Computed values

At the DFT (r2SCAN) level, cubic intermetallic CuAu7 (Fm-3m, no. 225) shows an ωp of 8.56 eV, a √⟨v_F²⟩ of 13.1 ×10⁵ m/s and a product of resistivity and mean free path of 9.35 ×10⁻¹⁶ Ω m².
According to DFT (r2SCAN), hexagonal intermetallic Hf5ZnSn3 (P63/mcm, no. 193) has an ωp of 2.86 eV, a √⟨v_F²⟩ of 3.25 ×10⁵ m/s, a product of resistivity and mean free path of 21.0 ×10⁻¹⁶ Ω m², a smallest principal plasma frequency of 2.06 eV, a highest plasma frequency ωp in any direction of 4.00 eV and a figure of merit ρλ along the optimal transport axis of 11.4 ×10⁻¹⁶ Ω m².
According to DFT (r2SCAN), hexagonal Ti4C2SbS (P-6m2, no. 187) has an ωp of 3.91 eV, a √⟨v_F²⟩ of 4.34 ×10⁵ m/s, a product of resistivity and mean free path of 15.7 ×10⁻¹⁶ Ω m², a smallest principal plasma frequency of 2.67 eV, a highest plasma frequency ωp in any direction of 4.40 eV and a figure of merit ρλ along the optimal transport axis of 12.4 ×10⁻¹⁶ Ω m².
According to DFT (r2SCAN), hexagonal intermetallic TiMnGa (P63/mmc, no. 194) has an ωp of 3.68 eV, a √⟨v_F²⟩ of 4.74 ×10⁵ m/s, a product of resistivity and mean free path of 19.1 ×10⁻¹⁶ Ω m², a smallest principal plasma frequency of 3.13 eV, a highest plasma frequency ωp in any direction of 4.59 eV and a figure of merit ρλ along the optimal transport axis of 13.9 ×10⁻¹⁶ Ω m².
At the DFT (r2SCAN) level, monoclinic Ca3Al2Si4 (calcium aluminum silicide) (C2/m, no. 12) shows an ωp of 1.06 eV, a √⟨v_F²⟩ of 4.11 ×10⁵ m/s, a product of resistivity and mean free path of 193 ×10⁻¹⁶ Ω m², a smallest principal plasma frequency of 0.56 eV, a highest plasma frequency ωp in any direction of 1.44 eV and a figure of merit ρλ along the optimal transport axis of 118 ×10⁻¹⁶ Ω m².
At the DFT (r2SCAN) level, orthorhombic SmCoGe (samarium cobalt germanide) (Pnma, no. 62) shows an ωp of 1.58 eV, a √⟨v_F²⟩ of 1.62 ×10⁵ m/s, a product of resistivity and mean free path of 36.2 ×10⁻¹⁶ Ω m², a smallest principal plasma frequency of 1.34 eV, a highest plasma frequency ωp in any direction of 1.84 eV and a figure of merit ρλ along the optimal transport axis of 28.6 ×10⁻¹⁶ Ω m².
At the DFT (r2SCAN) level, orthorhombic intermetallic Y6RhAg5 (Cmmm, no. 65) shows an ωp of 4.13 eV, a √⟨v_F²⟩ of 4.80 ×10⁵ m/s, a product of resistivity and mean free path of 14.9 ×10⁻¹⁶ Ω m², a smallest principal plasma frequency of 3.73 eV, a highest plasma frequency ωp in any direction of 4.54 eV and a figure of merit ρλ along the optimal transport axis of 12.8 ×10⁻¹⁶ Ω m².
At the DFT (r2SCAN) level, Nb4W3Mn (P4/mmm) shows an ωp of 5.35 eV, a √⟨v_F²⟩ of 5.25 ×10⁵ m/s, a product of resistivity and mean free path of 10.1 ×10⁻¹⁶ Ω m², a smallest principal plasma frequency of 3.58 eV, a highest plasma frequency ωp in any direction of 6.04 eV and a figure of merit ρλ along the optimal transport axis of 8.01 ×10⁻¹⁶ Ω m².